Calculated properties

## amorphous In-Ga-Zn oxide (In:Ga:Zn = 1:1:4), Zn atom (bonded to 4 O; 2.90 Å from the defect) at an O vacancy holding one H (charge -1; as H on metal; the missing O was bonded to 4 Zn; nearest metals Zn at 1.1 Å, Zn at 1.6 Å, Zn at 2.2 Å, Zn at 3.2 Å and Zn at 3.3 Å)
r2SCAN results
remark: not checked against measurements; a learned potential made the glass; metals trap two of the electrons, and in HSE06 such forms are almost never as stable as charge +1; includes a lasting rearrangement of the glass; without the cell's charged background, about 0.2 eV higher per unit of positive charge; with the core hole its sign may differ
initial-state Zn 1s core-level shift (CLS) from the mean Zn binding energy in the defect-free film: 0.10 eV
initial-state contribution to the Zn 1s binding energy shift, referenced to the same atom with no defect present: -0.17 eV